{"compound": "melt-quenched amorphous InGaZnO4 (quench rate 270 K/ps)", "system": "O atom (bonded to 1 In and 2 Ga; 2.26 Å from the defect) at an O vacancy (charge +2; the missing O was bonded to 3 In and 1 Ga; nearest metals In at 2.2 Å, In at 2.3 Å, Ga at 2.3 Å, In at 2.7 Å and In at 3.4 Å)", "method": "HSE06 on r²SCAN geometries", "remark": "such values missed their lab check; a learned potential made the glass; the structure isn't a minimum in HSE06", "¹⁷O quadrupole coupling C_Q (eQV_zz/h) [MHz]": 5.98}